Simulation summary

The reaction MoCl5 → MoCl4* + Cl* at a full inhibitor layer of 1-octanethiol (bound by OctSH → C8H17S* + ½ H2; 6.1 per nm²) on pristine W(110) (A = 1.48 nm², P = 10 Pa) was studied in transition-state theory on optB88-vdW//r2SCAN+rVV10 (remark: not checked against measurements; from a constrained structure, not a true saddle; the adsorbed precursor is ionized, so this holds only at about one per cell; the top may be a constrained point on the way into the layer; with estimated vibrations), where its log10[k(400 °C)/s⁻¹] for the adsorbed precursor state reacting equals -27.7.

Within r2SCAN+rVV10, MoCl5 adsorbed on a full inhibitor layer of benzenethiol (bound by PhSH → C6H5S* + ½ H2; 2.0 per nm²), less one molecule per cell, on pristine Mo(110) (simulation cell cross-section 1.54 nm²) (remark: not checked against measurements) is found to have a ΔE_ads for the molecularly adsorbed state (negative = stable) of -7.04 eV.

Within transition-state theory on optB88-vdW//r2SCAN+rVV10, the reaction Ru(EtCp)2 → RuC14H17* + H* (Ru(EtCp)2 = bis(ethylcyclopentadienyl)ruthenium) at a full inhibitor layer of butanethiol (bound by BuSH → C4H9S* + H*; 0.7 per nm²) on dried amorphous SiO2, with strained, exposed Si and 1.4 free OH per nm² (1.45 nm² cell, gas at 10 Pa) (remark: not checked against measurements; from a constrained structure, not a true saddle; one patch of a glass that a learned potential made; the product can fall back, so it assumes a further step that takes 1 s; the slab has a lower form; with estimated vibrations) is found to have a log10 of the net turnover frequency in s⁻¹ at 150 °C, neglecting competing reactions of -16.5, a log10 of the net turnover frequency in s⁻¹ at 250 °C, neglecting competing reactions of -16.5 and a log10 of the net turnover frequency in s⁻¹ at 350 °C, neglecting competing reactions of -16.4.

The reaction Ru(cymene)(chd) → Ru(cymene)* + chd* (Ru(cymene)(chd) = (1,3-cyclohexadiene)(p-cymene)ruthenium) at a full inhibitor layer of bis(dimethylamino)dimethylsilane (bound by SiMe2(NMe2)2 → SiC4H12N* + C2H6N*; 1.1 per nm²) on clean TiN(100) (simulation cell cross-section 1.78 nm²) was studied in r2SCAN+rVV10 (remark: not checked against measurements; an unconfirmed saddle; other bonds change too), where its TS energy relative to separated reactants equals 1.35 eV and its Ea from the adsorbed state equals 2.19 eV.

MoO2Cl2 adsorbed on a full inhibitor layer of aniline (bound by aniline → C6H6N* + ½ H2; 3.9 per nm²) on bare TaN(100) (cubic, distorted) (A = 1.54 nm², P = 10 Pa) was studied in transition-state theory on r2SCAN+rVV10 (remark: not checked against measurements; its electronic state is in doubt; the adsorbed precursor is ionized, so this holds only at about one per cell; the ideal slab's distortion is peculiar to this cell; with estimated vibrations), where its log10 of the equilibrium fractional coverage by the intact molecule at 400 °C, ignoring reactions equals -2.2.

The reaction [C2H5O]* + Hf(NMe2)4 → NMe2* + [C2H5O]Hf(NMe2)3 (Hf(NMe2)4 = tetrakis(dimethylamido)hafnium) at a full inhibitor layer of ethanol (bound by EtOH + OH* → C2H5O* + H2O; 5.7 per nm²) on wurtzite CoO(0001) with 5.7 bridging OH per nm² (a model of cobalt's native oxide) (1.40 nm² cell) was studied in HSE06-D3(BJ)//r2SCAN+rVV10 (remark: not checked against measurements; other bonds change too), where its reaction energy to the adsorbed products, relative to the separated reactants equals -0.24 eV and its reaction energy from the separated reactants to the separated products equals 0.38 eV.

Within r2SCAN+rVV10, the reaction [C7H8N]* + HfCl4 → Cl* + [C7H8N]HfCl3 at a full inhibitor layer of p-toluidine (bound by toluidine → C7H8N* + ½ H2; 4.0 per nm²) on pristine Cu(111) (simulation cell cross-section 1.48 nm²) is found to have a reacting Hf-N distance at the transition state of 2.93 Å, a reacting Hf-Cl distance at the transition state of 2.50 Å, a reacting Cl-Cu distance at the transition state of 3.38 Å and a reacting N-Cu distance at the transition state of 2.08 Å.

The reaction MoO2Cl2 → MoO2Cl* + Cl* at a full inhibitor layer of (dimethylamino)trimethylsilane (bound by SiMe3(NMe2) + H* → SiC3H9* + C2H7N; 3.1 per nm²) on hydroxyl-covered (-111) face of monoclinic-phase HfO2 with 2.3 singly coordinated and 2.3 bridging OH species per nm² (A = 1.31 nm², P = 10 Pa) was studied in transition-state theory on optB88-vdW//r2SCAN+rVV10 (remark: not checked against measurements; from a constrained structure, not a true saddle; in the adsorbed product the ligand only bridges to the surface; the top may be a constrained point on the way into the layer; the top of the way in, as none of the reaction's own was located; with estimated vibrations), where its base-10 logarithm of the reverse rate coefficient in s⁻¹ at 400 °C equals 6.1.

Within transition-state theory on optB88-vdW//r2SCAN+rVV10, the reaction [C4H10Si]* + Ru(tmm)(CO)3 → [C4H10Si]Ru(tmm)(CO)2* + CO (Ru(tmm)(CO)3 = tricarbonyl(trimethylenemethane)ruthenium) at a full inhibitor layer of butylsilane (bound by SiH3(nBu) → SiC4H10* + H2; 6.3 per nm²), less one molecule per cell, on pristine Ru(0001) (A = 1.57 nm², P = 10 Pa) (remark: not checked against measurements; a structure isn't fully relaxed; from a constrained structure, not a true saddle; the final products' energy is unknown; the reference layer relaxed to a lower form; with estimated vibrations) is found to have a log10 of the net turnover frequency in s⁻¹ at 150 °C, neglecting competing reactions of -75.9, a log10 of the net turnover frequency in s⁻¹ at 250 °C, neglecting competing reactions of -61.6 and a log10 of the net turnover frequency in s⁻¹ at 350 °C, neglecting competing reactions of -51.9.

The reaction O-[C3H9Si]* + MoCl5 → O-MoCl4* + [C3H9Si]Cl at a full inhibitor layer of (dimethylamino)trimethylsilane (bound by SiMe3(NMe2) + H* → SiC3H9* + C2H7N; 3.4 per nm²), less one molecule per cell, on Si(100)-(2×1) surface with one OH and one H per dimer and all OH groups aligned on one side of the row (A = 1.18 nm², P = 10 Pa) was studied in transition-state theory on rev-vdW-DF2//r2SCAN+rVV10 (remark: not checked against measurements; an electron may have moved between the precursor and the surface; an unconfirmed saddle; its electronic state is in doubt; with estimated vibrations), where its log10[k(400 °C)/s⁻¹] for the adsorbed precursor state reacting equals -3.6.

The reaction C4H9S* → C4H8 + SH* at a full inhibitor layer of butanethiol (bound by BuSH → C4H9S* + H*; 5.1 per nm²) on bare C54-phase TiSi2(001) (simulation cell cross-section 1.57 nm²) was studied in RPBE//r2SCAN+rVV10 (remark: r2SCAN+rVV10 missed its lab check on layers' densities and losses; the slab has a lower form), where its reaction barrier equals 1.70 eV, its energy of reaction to the adsorbed products equals 0.95 eV, its reaction energy to the separated products equals 0.16 eV and its energy cost of desorbing the volatile by-product equals -0.79 eV.

The reaction N-H* + Ru(dmbd)(CO)3 → N-Ru(CO)3(dmbd·H)* (Ru(dmbd)(CO)3 = tricarbonyl(2,3-dimethylbutadiene)ruthenium) on β-Si3N4(0001) with 6.0 Si-H and 6.0 NH per nm² (1.50 nm² cell) was studied in rev-vdW-DF2//r2SCAN+rVV10 (remark: r2SCAN+rVV10 missed its lab check on barriers; a lower path may exist), where its Ea from the adsorbed state equals 3.16 eV and its TS energy relative to separated reactants equals 2.62 eV.

H2 adsorbed on a full inhibitor layer of bis(dimethylamino)dimethylsilane (bound by SiMe2(NMe2)2 + H* → SiC4H12N* + C2H7N; 1.9 per nm²) on Ru(0001) surface covered by disordered RuO2 with 3.8 OH/nm² (Ru native-oxide model) (simulation cell cross-section 1.57 nm²) was studied in r2SCAN+rVV10 (remark: one patch of a glass that a learned potential made; the reference surface relaxed to a lower form), where its closest H···O contact, H of the molecule to O of the surface equals 2.55 Å and its total Bader charge of the adsorbed molecule equals 0.00 e.

The reaction Ru(cymene)(chd) → Ru(cymene)* + chd (Ru(cymene)(chd) = (1,3-cyclohexadiene)(p-cymene)ruthenium) on OH-terminated amorphous Ta2O5 (4.7 OH nm⁻²) (simulation cell cross-section 1.27 nm²) was studied in HSE06-D3(BJ)//r2SCAN+rVV10 (remark: not checked against measurements; its electronic state is in doubt; one patch of a glass that a learned potential made; the slab has a lower form), where its reaction energy to the adsorbed products, relative to the separated reactants equals 0.76 eV, its reaction energy from the separated reactants to the separated products equals 1.63 eV and its energy cost of desorbing the volatile by-product equals 0.86 eV.

The reaction Cl* + SiH3Cl → H* + SiH2Cl2 on chlorine-passivated Si0.5Ge0.5(100)-(2×1) surface with a single Cl on every dimer atom (A = 1.22 nm², P = 10 Pa) was studied in transition-state theory on rev-vdW-DF2//r2SCAN+rVV10 (remark: this method missed its lab check on sticking probabilities; one random arrangement of the alloy), where its Ea(from adsorbed state, 250 °C) in the Arrhenius rate law equals 1.31 eV, its log10[k(250 °C)/s⁻¹] for the adsorbed precursor state reacting equals -1.6, its base-10 logarithm of the reverse rate coefficient in s⁻¹ at 250 °C equals 1.0 and its log10 of the reaction probability per surface collision at 250 °C equals -15.6.

Mo(CO)6 adsorbed on clean (010) surface of orthorhombic NiSi (Pnma, b < a and b < c) (A = 1.13 nm², P = 10 Pa) was studied in transition-state theory on rev-vdW-DF2//r2SCAN+rVV10 (remark: not checked against measurements; the slab has a lower form), where its log10 of the equilibrium fractional coverage by the intact molecule at 250 °C, ignoring reactions equals -5.2.